Calculated properties

At the DFT-r2SCAN level, C on O's site next to Y on Zr's site in monoclinic ZrO2 in P21/c (in its lowest form at each charge) (remark: not checked against measurements) shows a trap level Et − Ev (3+/2+) of 2.09 eV, a pressure coefficient of ε(+3/+2) − EV of -82 meV/GPa and a pressure coefficient of EC − ε(+3/+2) of 83 meV/GPa. According to DFT-r2SCAN, an O atom (bonded to 2 In and 2 Zn; 3.15 Å from the defect) at an O vacancy holding two H (charge 0; as two H on metals; the missing O was bonded to 1 In and 2 Zn; nearest metals Zn at 2.0 Å, In at 2.0 Å, Zn at 2.3 Å, In at 3.2 Å and Ga at 3.5 Å) in amorphous In-Ga-Zn-O (In:Ga:Zn = 3:1:2) (remark: such values missed their lab check; a learned potential made the glass) has an electric quadrupole coupling constant C_Q of the O-17 nucleus of 2.62 MHz and an electric-field-gradient (EFG) asymmetry η of 0.80. According to transition-state theory on PBEsol, a single Bi adatom on Pd(100) (remark: the same calculation in r2SCAN+rVV10 missed its lab check on barriers; the prefactor is assumed, and may be tenfold off) has an exchange rate per path with a surface atom at 25 °C of 9.2e-09 s⁻¹, an exchange rate per path with a surface atom at 100 °C of 0.00011 s⁻¹, an exchange rate per path with a surface atom at 250 °C of 5.2 s⁻¹ and an exchange rate per path with a surface atom at 400 °C of 2000 s⁻¹. According to rev-vdW-DF2//r2SCAN+rVV10, the reaction HfCl4* → Hf vacancy + HfCl4(g) at a top Hf atom (originally bonded to 6 F; already out on the surface, 6.3 Å from its lattice site) on fluorinated (-111)-oriented slab of monoclinic HfO2 with 18.3 × 10¹⁴ fluorine atoms per cm² (rebuilt surface geometry, in-plane cell area 1.31 nm²) (remark: not checked against measurements; a state may be metastable; includes a rearrangement of the surface; the surface has many rebuilt forms, and lower ones may exist; the surface is metastable, as it has a lower form) has an E_des(etch product) of 1.50 eV.